Simulation summary

r2SCAN meta-GGA gives the V_Ni–C complex in cubic nickel monoaluminide (space group Pm3̄m) (C uptake from CH₄ with H₂ evolution, at a site bordered by 1 Ni and 4 Al, counting the cost of creating the vacancy by moving one Ni to its elemental phase) (remark: not checked against measurements) a solution energy E_sol excluding zero-point energy of 5.13 eV and a zero-point-corrected energy of solution ΔE_sol of 4.57 eV.

RPBE on r²SCAN geometries gives a Co-on-Al substitution (Co(Al)) in hexagonal vanadium aluminium carbide (space group P6₃/mmc) (remark: not checked against measurements) a dissolution energy of Co with elemental bulk Co and Al as reference states of 0.99 eV.

r²SCAN+rVV10 gives one HCl molecule in amorphous SiO₂ (densified) (energetically preferred site in one glass model, centered 2.78 Å from the nearest atom of the unperturbed network, closest approach H–O at 1.84 Å) (remark: not checked against measurements; the glass is a bond-switching model; for the intact gas, which may also react with the glass) a solution energy E_sol (gas-phase reference, negative = bound) of 0.00 eV and a ZPE term in the dissolution energy of 0.06 eV.

r2SCAN meta-GGA predicts that an extra Rb atom in amorphous InGaZnO4 (charge +1, Fermi level at mid-gap, mean over cells' lowest sites) (remark: not checked against measurements; a learned potential made the glass) has a solution energy referenced to bulk Rb of -2.20 eV and a solution energy relative to a free Rb atom of -2.94 eV.

r2SCAN meta-GGA predicts that S at an interstitial site (Sᵢ) in cubic IrAl intermetallic (space group Pm3̄m) (lowest-energy site, S coordinated by 2 Al and 3 Ir, relative to gas-phase S₂) (remark: not checked against measurements; the real crystal is probably full of vacancies, unlike this ideal one; the small cell strains the interstitial, raising its energy) has a solution energy E_sol excluding zero-point energy of 6.29 eV and a zero-point-corrected energy of solution ΔE_sol of 6.35 eV.

HSE06 on r²SCAN geometries predicts that an extra strontium atom in CH₂-bridged organosilicate glass (SiCOH) with a CH₂ bridge fraction of 0.25 (net charge +1, Fermi energy at midgap, cell average over ground-state sites) (remark: not checked against measurements; the glass is a bond-switching model) has a solution energy relative to a free Sr atom of -1.68 eV.

optB86b-vdW on r²SCAN geometries predicts that an In-on-Al substitution (In(Al)) in cubic scandium trialuminide (space group Pm3̄m) (remark: not checked against measurements) has a dissolution energy of In with elemental bulk In and Al as reference states of 0.49 eV.

r²SCAN+rVV10 on r²SCAN geometries gives Ca_i in a-SiCN:H ([H] = 39 at.%) (charge state q = 0, lowest-energy site per supercell, averaged over supercells) (remark: not checked against measurements; the glass is a bond-switching model) a solution energy referenced to bulk Ca of -0.87 eV and a solution energy relative to a free Ca atom of -3.11 eV.

r2SCAN meta-GGA predicts that Fe at an interstitial site (Feᵢ) in cubic titanium mononitride (space group Fm3̄m) (remark: not checked against measurements) has a solution energy of Fe relative to bulk Fe of 6.98 eV.

PBEsol on r²SCAN geometries gives a La-on-W substitution (La(W)) in tetragonal tungsten silicide (space group I4/mmm) (chemical potentials bounded by the elemental phases or spontaneous vacancy formation, competing compounds not considered) (remark: not checked against measurements; may not be converged with the cell's size) a La impurity formation energy in the W-rich limit, referenced to bulk La of 5.79 eV and a La impurity formation energy in the Si-rich limit, referenced to bulk La of 4.45 eV.

r²SCAN+rVV10 on r²SCAN geometries predicts that an extra V atom in amorphous SiO2 (charge +2, Fermi level at mid-gap, mean over cells' lowest sites) (remark: not checked against measurements; a learned potential made the glass) has a solution energy referenced to bulk V of 1.88 eV and a solution energy relative to a free V atom of -3.04 eV.

rev-vdW-DF2 on r²SCAN+rVV10 geometries predicts that one He atom in borophosphosilicate glass (BPSG) with 3 B and 2 P atoms per 14 Si atoms (Si₂₈B₆P₄O₇₅ cell) (energetically preferred site in one glass model, centered 2.92 Å from the nearest atom of the unperturbed network, closest approach He–O at 2.94 Å) (remark: not checked against measurements; the glass is a bond-switching model) has a solution energy E_sol (gas-phase reference, negative = bound) of -0.06 eV.

PBE0-D3(BJ) on r²SCAN+rVV10 geometries gives one triplet O2 molecule in amorphous SiO2 with one OH group to six Si (modelled as Si36O75H6) (at one cell's lowest site, centred 3 Å from the nearest atom of the undisturbed glass, closest contact O to O 2.97 Å) (remark: not checked against measurements; the glass is a bond-switching model; the search can miss sites where the gas takes an electron or reacts) a solution energy E_sol (gas-phase reference, negative = bound) of -0.19 eV.

r²SCAN+rVV10 on r²SCAN geometries gives an added Mo atom in organosilicate glass (SiCOH), methyl-to-silicon ratio 2:3 (net charge +2, Fermi energy at midgap, cell average over ground-state sites) (remark: not checked against measurements; the glass is a bond-switching model) a solution energy referenced to bulk Mo of 5.58 eV and a solution energy relative to a free Mo atom of -0.40 eV.

r2SCAN meta-GGA predicts that an Cu atom inserted into amorphous MgAl₂O₄ (net charge -1, Fermi energy at midgap, cell average over ground-state sites) (remark: not checked against measurements; a learned potential made the glass) has a solution energy referenced to bulk Cu of 4.04 eV and a solution energy relative to a free Cu atom of 0.14 eV.

r2SCAN meta-GGA predicts that a Ge-on-Al substitution (Ge(Al)) in tetragonal titanium trialuminide (space group I4/mmm) (most stable of the symmetry-inequivalent sites) (remark: not checked against measurements) has a dissolution energy of Ge with elemental bulk Ge and Al as reference states of -0.05 eV.

rev-vdW-DF2 on r²SCAN+rVV10 geometries predicts that one CO2 molecule in SiOCN (amorphous, 11 at% H, model formula Si₄₀O₄₀N₁₈C₁₀H₁₄) (energetically preferred site in one glass model, centered 2.66 Å from the nearest atom of the unperturbed network, closest approach O–H at 2.09 Å) (remark: not checked against measurements; the glass is a bond-switching model; for the intact gas, which may also react with the glass) has a solution energy E_sol (gas-phase reference, negative = bound) of -0.40 eV.

r²SCAN+rVV10 on r²SCAN geometries gives an Au atom inserted into amorphous As₂Se₃ (charge state q = 0, lowest-energy site per supercell, averaged over supercells) (remark: not checked against measurements; a learned potential made the glass; the guest binds to a flaw of the glass in some cells; charge or spin leaves the guest in some cells) a solution energy referenced to bulk Au of 0.49 eV and a solution energy relative to a free Au atom of -3.33 eV.

PBEsol on r²SCAN geometries gives an Rh atom inserted into amorphous Ta₅₀C₂₅N₂₅ (starting positions at the largest voids, after relaxation, mean over sites) (remark: not checked against measurements; a learned potential made the glass; the glass settled further at some sites) a solution energy referenced to bulk Rh of -0.27 eV.

PBEsol on r²SCAN geometries predicts that an Al atom inserted into amorphous Al₂O₃ (net charge +3, Fermi energy at midgap, cell average over ground-state sites) (remark: not checked against measurements; a learned potential made the glass; this method may prefer other sites) has a solution energy referenced to bulk Al of -2.07 eV and a solution energy relative to a free Al atom of -5.88 eV.

r²SCAN+rVV10 on r²SCAN geometries predicts that an Al atom inserted into amorphous Sc₂O₃ (net charge +1, Fermi energy at midgap, cell average over ground-state sites) (remark: not checked against measurements; a learned potential made the glass; charge or spin leaves the guest in some cells; the glass settled further in some cells) has a solution energy referenced to bulk Al of -1.45 eV and a solution energy relative to a free Al atom of -5.19 eV.

PBE0-D3(BJ) on r²SCAN+rVV10 geometries predicts that one NH3 molecule in SiBCN (amorphous, 8 at% H, model formula Si₂₈B₂₄N₅₄C₈H₁₀) (energetically preferred site in one glass model, centered 1.88 Å from the nearest atom of the unperturbed network, closest approach N–B at 1.57 Å) (remark: not checked against measurements; the glass is a bond-switching model; for the intact gas, which may also react with the glass) has a solution energy E_sol (gas-phase reference, negative = bound) of -1.44 eV.

HSE06 on r²SCAN geometries predicts that an added copper atom in amorphous SiO₂ with OH/Si = 1/6 (net charge +1, Fermi energy at midgap, cell average over ground-state sites) (remark: not checked against measurements; the glass is a bond-switching model) has a solution energy relative to a free Cu atom of -2.13 eV.

r2SCAN meta-GGA gives Li at an interstitial site (Liᵢ) in hexagonal tantalum disilicide (space group P6₂22) (remark: not checked against measurements) a solution energy of Li relative to bulk Li of 2.72 eV.